- monolayer CuBiP₂Se₆ with a CuInP₂S₆-type structure, most stable candidate from a 2x1 search, polar-phase cell, SG P21: r2SCAN+rVV10 (remark: not checked against measurements; only roughly relaxed, and may have returned to the polar or another known form) relative energy with respect to the polar structure -36 meV per 10-atom cell, magnitude of the vacuum-level offset between its two sides 0.00 V, distance between the top and bottom atomic planes 3.96 angstrom
- a CuInP2S6-type monolayer of CuInP2Se6, at +4% biaxial strain, in a form with no polar shift, on the polar form's lattice: r²SCAN (remark: not checked against measurements) relative energy with respect to the polar structure 291.52 meV per 10-atom cell